DFT results

GGA-PBEsol gives Ba5Mg30P7 (P4/mmm) a net spin moment of 0.00 μ_B/atom.